Simulation summary

YFeSi (space group P4/nmm) | PBE | total magnetic moment per atom: 0.00 μ_B/atom
KNaTeO3·3H2O (space group #159) | r2SCAN+rVV10 | total magnetic moment per atom: 0.00 μ_B/atom
NdO(OH) (space group #4) | r2SCAN+rVV10 (remark: 4f moments left out) | total magnetic moment per atom: 0.00 μ_B/atom
NiCuHg4 (space group P4/mmm) | r2SCAN | total magnetic moment per atom: 0.00 μ_B/atom
Sr3CoPtO5 (space group C2/c) | r2SCAN+U | total magnetic moment per atom: 0.00 μ_B/atom
Ni3O4 (space group #65) | r2SCAN+U+rVV10 | total magnetic moment per atom: 0.00 μ_B/atom
PbGe2O6 (space group #162) | r2SCAN | total magnetic moment per atom: 0.00 μ_B/atom
LiB2F7 (space group #12) | r2SCAN | total magnetic moment per atom: 0.00 μ_B/atom
Ag2PbHg2O4 (space group #125) | r2SCAN+rVV10 | total magnetic moment per atom: 0.00 μ_B/atom
K2AgCuO4 (space group #38) | r2SCAN | total magnetic moment per atom: 0.00 μ_B/atom
HfTaO3(BO3) (space group #146) | PBE | total magnetic moment per atom: 0.00 μ_B/atom
Ba2Mn4As2Se3 (space group I-4m2) | r2SCAN+rVV10 | total magnetic moment per atom: 0.00 μ_B/atom
UCoSi2 (space group #63) | r2SCAN | total magnetic moment per atom: 0.00 μ_B/atom
NaAg2RhF6 (space group Fm-3m) | r2SCAN | total magnetic moment per atom: 0.00 μ_B/atom
Fe2Ir2Al (space group #139) | r2SCAN | total magnetic moment per atom: 1.46 μ_B/atom
ThSbN (space group I41/amd) | r2SCAN | total magnetic moment per atom: 0.04 μ_B/atom
LuNpN2 (space group P4/nmm) | r2SCAN (remark: the magnetic order is undecided) | total magnetic moment per atom: 0.00 μ_B/atom
CsBa2Ta3O10 (space group #38) | r2SCAN | total magnetic moment per atom: 0.00 μ_B/atom
B19 MoIr (space group Pmma) | PBE | total magnetic moment per atom: 0.00 μ_B/atom
phosphorus pentoxide (space group #199) | PBE | total magnetic moment per atom: 0.00 μ_B/atom
gadolinium dioxymonocyanamide (space group #164) | PBE | total magnetic moment per atom: 0.00 μ_B/atom
GdTi3Te6 (space group #148) | r2SCAN | total magnetic moment per atom: 0.60 μ_B/atom
ScMg2Si2 (space group #123) | r2SCAN | total magnetic moment per atom: 0.00 μ_B/atom
CrGeO4 (space group #8) | r2SCAN+U | total magnetic moment per atom: 0.33 μ_B/atom
LaIrB (space group #129) | PBE | total magnetic moment per atom: 0.00 μ_B/atom
Ba2NiIrO6 (space group #225) | r2SCAN (remark: the magnetic order is undecided) | total magnetic moment per atom: 0.00 μ_B/atom
LaMgBeH7 (space group #19) | r2SCAN | total magnetic moment per atom: 0.00 μ_B/atom
NiCrO(AsO4) (space group #15) | HSE06 | total magnetic moment per atom: 0.12 μ_B/atom
HgPd2F6 (space group #31) | r2SCAN | total magnetic moment per atom: 0.00 μ_B/atom
BeP2O6 (space group P21/c) | r2SCAN | total magnetic moment per atom: 0.00 μ_B/atom
Li4NbSe2Cl3 (space group #194) | r2SCAN+rVV10 | total magnetic moment per atom: 0.00 μ_B/atom
InPO4 (space group I-4) | PBE | total magnetic moment per atom: 0.00 μ_B/atom